Calculated properties

Crystal; Symmetry; Method; Calculated band gap [eV]
Hg3Zn5S8; #156; DFT (r2SCAN); 0.85